Simulation summary

[PET-OMat-S (machine-learned potential)] Mg2ScHg (space group I4/mmm): energy of formation = -0.22 eV/atom